DFT results

Q: What does DFT (r2SCAN) give for TlZnF3 (Pm-3m)?
A: The heat of formation is -2.35 eV per atom.